Calculated properties

AuCTi$_{3}$ (space group #221), Mg at the Ti position, 1 in 21 | HISS | density of states within about 0.4 eV of the Fermi energy 0.247 states/eV per atom
UOTe (space group P4/nmm), S substituting for O, 1 in 8 | rVV10+U | density of states within about 0.4 eV of the Fermi energy 0.152 states/eV per atom | spin polarization near E$_{F}$ 32.64 % | net spin magnetic moment per cell 16.18 Bohr magnetons | maximum atom-resolved spin moment 1.698 Bohr magnetons
CGeSi$_{3}$ (space group #8), neutral missing Ge atom (next to 3 C and 1 Si), 40-atom cell | HSE03 | density of states within about 0.4 eV of the Fermi energy 0.139 states/eV per atom
Mg$_{2}$Pt$_{9}$Ru (space group #123), Au at the Pt position (site 3 of 4), 1 in 18 | DFT-r2SCAN | density of states within about 0.4 eV of the Fermi energy 0.897 states/eV per atom
Pt4S6SeTe (space group P3m1), neutral Pt vacancy (site 4 of 4), 36-atom cell | DFT (LDA) | density of states within about 0.4 eV of the Fermi energy 0.319 states/eV per atom
Mg$_{4}$SrZn (space group #51), neutral missing Mg atom (next to 8 Mg, 2 Sr and 2 Zn), 24-atom cell | DFT-r2SCAN | density of states within about 0.4 eV of the Fermi energy 0.474 states/eV per atom
Pt$_{3}$Si$_{2}$Sr (space group #194), Co at the Pt position (7-fold site), 1 in 18 | DFT-PBEsol (remark: doubtful) | density of states within about 0.4 eV of the Fermi energy 0.441 states/eV per atom
CN$_{3}$S$_{3}$Sc$_{8}$ (space group #166), neutral missing N atom, 30-atom cell | DFT-r2SCAN | density of states within about 0.4 eV of the Fermi energy 0.387 states/eV per atom
Co$_{7}$Ge$_{2}$Si$_{2}$ (space group #156), neutral O interstitial defect, 33-atom cell | DFT-r2SCAN | density of states within about 0.4 eV of the Fermi energy 0.763 states/eV per atom | spin polarization near E$_{F}$ -39.74 % | net spin magnetic moment per cell 15.61 Bohr magnetons | maximum atom-resolved spin moment 1.665 Bohr magnetons
Co$_{2}$IrSc$_{4}$ (space group #166), neutral Ir on the Sc site (11-fold site), 28-atom cell | DFT-HSE06 | density of states within about 0.4 eV of the Fermi energy 0.448 states/eV per atom
TiMo5Pt2 (space group P-4m2), neutral Ti vacancy, 32-atom cell | DFT-r2SCAN | density of states within about 0.4 eV of the Fermi energy 0.932 states/eV per atom
Al$_{4}$CaMg$_{8}$ (space group #12), neutral Ca on the Mg site (14-fold site), 26-atom cell | DFT-r2SCAN | density of states within about 0.4 eV of the Fermi energy 0.387 states/eV per atom
Al$_{13}$Mg$_{3}$ (space group #38), neutral missing Al atom (site 7 of 7), 32-atom cell | WC (remark: doubtful: the k-mesh, or the interpolation on it, may be too coarse) | density of states within about 0.4 eV of the Fermi energy 0.369 states/eV per atom
Au$_{5}$Ba$_{4}$Ge$_{3}$ (space group #8) | DFT-HSE06 | density of states within about 0.4 eV of the Fermi energy 0.289 states/eV per atom
MnRh2TeO8 (space group P2/m) | DFT-PBEsol | density of states within about 0.4 eV of the Fermi energy 0.411 states/eV per atom | spin polarization near E$_{F}$ 10.15 % | maximum atom-resolved spin moment 2.087 Bohr magnetons
InNb$_{15}$ (space group #221), neutral missing Nb atom (site 4 of 4), 32-atom cell | N12 | density of states within about 0.4 eV of the Fermi energy 1.167 states/eV per atom